Computed values

Compound; Symmetry; Theory; Remark; Formation energy referenced to the P1 phases of La4Se3S5 and La4Te3S5 [meV/atom]
La4TeSe2S5; P1, No. 1; optB88-vdW; doubtful: it includes the strain energy of another functional's geometry; 36.23